compound	case	method	remark	result
gas-phase proton-transfer reaction Ga(C2H5)F2 + HF → GaF3 + C2H6	-	r2SCAN-D4//ωB97X-D3(BJ)	the same calculation in ωB97M-V missed its lab check on activation energies	ΔH‡ (298 K, singlet path, vs. separated reactants) 26.0 kJ mol⁻¹
gas-phase reaction of Ti(CH3)Cl3 with HN(CH3)2 to form Ti(N(CH3)2)Cl3 by proton transfer and CH4 elimination	-	ωB97M-V//ωB97X-D3(BJ)	this method missed its lab check on activation energies	ΔH‡ (298 K, singlet path, vs. separated reactants) 59.1 kJ mol⁻¹
gas-phase proton-transfer reaction MoHCl4 + H2 → MoH2Cl3 + HCl	-	ωB97M-V//ωB97X-D3(BJ)	this method missed its lab check on activation energies; a lower saddle may exist	enthalpy of the doublet transition state relative to the separated reactants at 298 K 93.5 kJ mol⁻¹
the gas-phase abstraction Ir(cod)Cp + OH → Ir(cyclo[CH2CH2CHCHCH2CHCHCH])Cp + H2O	cod: 1,5-cyclooctadiene	r2SCAN-D4//ωB97X-D3(BJ)	the same calculation in ωB97M-V missed its lab check on activation energies	enthalpy of the doublet transition state relative to the separated reactants at 298 K -46.1 kJ mol⁻¹
the gas-phase protolysis SiCl(CH3)2(NH2) + NH3 → SiCl(CH3)(NH2)2 + CH4	-	CCSD(T)//ωB97X-D3(BJ)	the same calculation in ωB97M-V missed its lab check on activation energies	ΔH‡ (298 K, singlet path, vs. separated reactants) 177.3 kJ mol⁻¹
gas-phase proton-transfer reaction B(CH3)(OH)2 + H2O → B(OH)3 + CH4	-	ωB97M-V//ωB97X-D3(BJ)	this method missed its lab check on activation energies	ΔH‡ (298 K, singlet path, vs. separated reactants) 146.8 kJ mol⁻¹
gas-phase ligand exchange SiH(N(CH3)2)3 + Zn(C2H5)2 → SiH(CH2CH3)(N(CH3)2)2 + Zn(N(CH3)2)(C2H5)	-	r2SCAN-D4//ωB97X-D3(BJ)	not checked against measurements	ΔH‡ (298 K, singlet path, vs. separated reactants) 80.5 kJ mol⁻¹
gas-phase proton-transfer reaction Pt(CH3)(NH2)(CO)2 + NH3 → Pt(NH2)2(CO)2 + CH4	-	r2SCAN-D4//ωB97X-D3(BJ)	the same calculation in ωB97M-V missed its lab check on activation energies	ΔH‡ (298 K, singlet path, vs. separated reactants) 185.5 kJ mol⁻¹
exchange reaction MoI4(g) + Zn(C2H5)2(g) → Mo(C2H5)I3(g) + Zn(C2H5)I(g)	-	PBE0-D3(BJ)//ωB97X-D3(BJ)	not checked against measurements	activation enthalpy ΔH‡ at 298 K for the triplet pathway from isolated reactants -19.2 kJ mol⁻¹
exchange reaction MoI4(g) + SiH(CH3)3(g) → MoHI3(g) + SiI(CH3)3(g)	-	PW6B95-D3(BJ)//ωB97X-D3(BJ)	not checked against measurements	activation enthalpy ΔH‡ at 298 K for the triplet pathway from isolated reactants 60.6 kJ mol⁻¹
gas-phase proton-transfer reaction WH2(CH3)4 + H2 → WH3(CH3)3 + CH4	-	ωB97M-V//ωB97X-D3(BJ)	this method missed its lab check on activation energies	ΔH‡ (298 K, singlet path, vs. separated reactants) 49.3 kJ mol⁻¹
the gas-phase protolysis Ir(EtCp)(CO)2 + HCOOH → Ir(HCOO)(CO)2 + EtCpH	EtCpH: 1-ethylcyclopentadiene	PBE0-D3(BJ)//ωB97X-D3(BJ)	the same calculation in ωB97M-V missed its lab check on activation energies; part of the path wasn't followed, so the barrier may be higher	ΔH‡ (298 K, singlet path, vs. separated reactants) 81.7 kJ mol⁻¹
homogeneous gas reaction Ga(C2H5)3 + Br → Ga(C2H4)(C2H5)2 + HBr (abstraction by Br)	-	PBE0-D3(BJ)//ωB97X-D3(BJ)	the same calculation in ωB97M-V missed its lab check on activation energies; the saddle lies below the separated products	enthalpy of the doublet transition state relative to the separated reactants at 298 K -12.4 kJ mol⁻¹
the gas-phase protolysis Ta(CH3O)2I3 + CH3OH → Ta(CH3O)3I2 + HI	-	PW6B95-D3(BJ)//ωB97X-D3(BJ)	the same calculation in ωB97M-V missed its lab check on activation energies	ΔH‡ (298 K, singlet path, vs. separated reactants) 3.1 kJ mol⁻¹
the gas-phase abstraction Ti(CH3)2Cp2 + O → Ti(CH2)(CH3)Cp2 + OH	-	r2SCAN-D4//ωB97X-D3(BJ)	the same calculation in ωB97M-V missed its lab check on activation energies	activation enthalpy ΔH‡ at 298 K for the triplet pathway from isolated reactants -47.7 kJ mol⁻¹
exchange reaction Si(CH2CH3)3(CH3)(g) + Zn(C2H5)2(g) → Si(CH2CH3)4(g) + Zn(C2H5)(CH3)(g)	-	PW6B95-D3(BJ)//ωB97X-D3(BJ)	not checked against measurements	ΔH‡ (298 K, singlet path, vs. separated reactants) 193.6 kJ mol⁻¹